Simulation summary

1. orthorhombic ZnGeN2 (space group Pna21): GLLB-SC hole effective mass (harmonic mean over directions) 0.491 mₑ